Simulation summary

| compound | space group | method | remark | energy of mixing from Ba3SrO4 and Pb3SrO4 in the Pm-3m structure [meV/atom] |
|---|---|---|---|---|
| tetragonal BaPb2SrO4 | No. 123 | SevenNet-l3i5 (machine-learned potential) | doubtful: the cell and its end members may not have kept one structure | 10.93 |